HSE06 on r2SCAN geometries gives an In atom (bonded to 6 O; 2.91 Å from the defect) at interstitial H (charge -1; as a hydroxyl; nearest metals Ga at 2.5 Å, In at 2.7 Å, In at 2.9 Å, In at 2.9 Å and Zn at 3.0 Å) in a-InGaZnO4 (remark: such values missed their lab check, which had only other elements; a learned potential made the glass; it may ionize in a larger cell; metals trap two of the electrons, and in HSE06 such forms are almost never as stable as charge +1; includes a lasting rearrangement of the glass) a ¹¹⁵In C_Q of 320 MHz.